First-principles data

We ran PBEsol on ZnIr2Sc3 (space group P4/mmm) (remark: doubtful) and found that its density of electronic states g(E) within roughly 0.2 eV on either side of the Fermi level is 0.339 states/eV per atom. We ran HSE06 on a neutral mercury monovacancy (VHg) in HgNa2Br4 (space group Cmmm) (28-atom simulation cell, with respect to the elemental phases) (remark: doubtful: it includes the strain energy of another functional's geometry) and found that its formation enthalpy is 3.9 eV. When a sheet of AcFBrI (space group R3m) (3 layers) is calculated with r²SCAN+D3(BJ)+SOC, the energy of cleavage is 0.2 J/m². We ran MACE-MPA-0 (machine-learned potential) on AgRh2Y3 (space group P4/mmm) and found that its formation energy per atom is -0.7 eV atom⁻¹. When the (010) surface of Al3InSb4 (space group Cm) (4.4 Å slab) is calculated with LDA (remark: doubtful: it includes the strain energy of another functional's geometry), the surface energy is 0.6 J/m². We ran HSE06 on the (10-10) surface of RhZrAs (space group P-62m) (11.5 Å slab) and found that its calculated band-gap energy is 0.0 eV. When a neutral gallium interstitial (Ga_i) in Ga4NP2As (space group P3m1) (32-atom simulation cell, with respect to the elemental phases) is calculated with r2SCAN (remark: doubtful: a reported test of magnetic order or of stability may not show what is said of it), the formation enthalpy is 0.9 eV. We ran LDA on the (100) surface of VTe4 (space group P4/mcc) (19.1 Å film) (remark: doubtful: it includes the strain energy of another functional's geometry) and found that its surface energy is 0.2 J/m².